Calculated properties

When orthorhombic CuAl7 in Fmmm, no. 69 (on the lattice of AgAl7) is calculated with PBEsol, the λ_ep is 0.628 and the electron mean free path at 300 K is 9.806 nm. When monoclinic LaYTa2O8 in C2, no. 5 is calculated with PBE0-1/3, the Debye temperature from elastic constants is 436.0 K. When Li3Ga in Fm-3m (-3.6% biaxial strain in the (110) plane, other dimensions held) is calculated with PBEsol, the average DOS within approximately ±0.2 eV of the Fermi level is 0.373 states/eV per atom, the mean magnitude of the group velocity on the Fermi surface is 8.342 10⁵ m/s, the total energy per atom referenced to zero strain is 9.993 meV per atom and the ⟨σ_∥⟩ (tension positive) is -3.144 GPa. We ran HSE06 on rhombohedral Cu3InSnSe2 in R-3m, no. 166 and found that its average DOS within approximately ±0.2 eV of the Fermi level is 0.401 states/eV per atom. We ran BEEF-vdW on tetragonal Y3RhZn2 in P4/mmm, no. 123 and found that its V/N is 22 Å³ per atom. We ran HSE06 on trigonal BaLuO6Br in P312, no. 149 and found that its calculated E_g (direct) is 2.937 eV. When tetragonal AgCu2I4 in P-42m, no. 111 (-1.2% biaxial strain in the (001) plane) is calculated with optPBE-vdW (remark: doubtful: the average over energy may be far from the value at the Fermi level itself, and can even change the other way), the average DOS within approximately ±0.2 eV of the Fermi level is 0.773 states/eV per atom. We ran revTPSS on tetragonal LuOsSi3 in I4mm, no. 107 (remark: doubtful: the pseudopotential, basis or grid may have caused an error) and found that its ΔE_f is -0.6 eV/atom. We ran MACE-MPA-0 (machine-learned potential) on hexagonal LaInS2 in P6_3/mmc, no. 194 and found that its K_0 is 29 GPa. When KSrHgBi in F-43m is calculated with HLE16, the average high-frequency dielectric constant is 13.47, the long-wavelength refractive index n_∞ averaged over polarisation directions is 3.670 and the birefringence Δn (n_e − n_o) is 0.000. When HgPb2I3Cl in Cm is calculated with r2SCAN (remark: doubtful: the cell and its end members may not have kept one structure), the energy relative to the composition-weighted average of HgPb2Cl4 and HgPb2I4 in their C2/m forms is 8.739 meV per atom. When hexagonal MoCu in P6_3/mmc, no. 194 is calculated with LDA, the ΔE_f is 1.0 eV/atom.